Calculated properties

With DFT-r2SCAN, we obtain for ScPtIn (space group P-62m) a highest phonon frequency of 226 cm-1, a mean phonon frequency of 131 cm-1, a Debye temperature of the mean phonon frequency of 252 K, a widest phonon gap of 0 cm-1, a zero point energy of 24.4 meV/atom and an isochoric specific heat at 298 K of 0.203 J/(g K).
With DFT-r2SCAN, we obtain for Bi2SrO4 (space group I41) a highest phonon frequency of 572 cm-1, a highest longitudinal phonon frequency at gamma of 567 cm-1, a mean phonon frequency of 241 cm-1, a Debye temperature of the mean phonon frequency of 462 K, a widest phonon gap of 24 cm-1 and a zero point energy of 44.8 meV/atom.
Calculations on Cr2NiS4 (space group C2/m) with DFT-r2SCAN yield a highest phonon frequency of 392 cm-1, a highest longitudinal phonon frequency at gamma of 385 cm-1, a mean phonon frequency of 243 cm-1, a Debye temperature of the mean phonon frequency of 467 K, a widest phonon gap of 0 cm-1 and a zero point energy of 45.3 meV/atom.
Calculations on sodalite-type Mg4P6N12S with DFT-r2SCAN yield a highest phonon frequency of 1186 cm-1, a highest longitudinal phonon frequency at gamma of 1176 cm-1, a mean phonon frequency of 569 cm-1, a Debye temperature of the mean phonon frequency of 1092 K, a widest phonon gap of 49 cm-1 and a zero point energy of 105.9 meV/atom.